[DFT-HSE06] V_N carrying 2 extra H atoms near the Al₂O₃/GaN(0001) heterointerface, interface 2 (Al₂O₃ on N-polar GaN(0001̄)), 6.2 Å into the GaN (remark: one site in one model; this method missed its lab check): (+1/-1) charge transition level above the VBM of GaN = 3.20 eV
[DFT-r2SCAN] V_N carrying 2 extra F atoms near the SiO₂/GaN(11̄00) heterointerface, d_int = 0.5 Å (in GaN, from interface #1) (remark: one site in one model; a metastable level in HSE06; its depth differs with its charge; the same calculation in HSE06 missed its lab check): (0/-1) charge transition level above the VBM of GaN = 1.92 eV
[TASK] near-interface N dangling bond with two Si back bonds for Si₃N₄ on polar-oriented GaN, interface 2, GaN (0001̄) (N face)/amorphous Si₃N₄, d = 2.5 Å into the Si₃N₄ (remark: one site in one model; the same calculation in HSE06 missed its lab check): (+1/0) charge transition level above the VBM of GaN = 1.15 eV, (0/-1) charge transition level above the VBM of GaN = 1.66 eV